crystal, case, method, remark, Hf-177 isotropic HFCC [MHz], ¹⁷⁷Hf dipolar HFC A_dip (A∥ = A_iso + 2A_dip) [MHz]
monoclinic HfO2, "oxygen self-interstitial (O_i), charge -1, spin 1/2, about C1 symmetry, nucleus: Hf with 8 O at 2.05 to 2.37 Å, 2.35 Å from the atom with the most spin", HSE06, this charge is never the stable one; the isotropic part lacks core polarization, -8.28, 0.23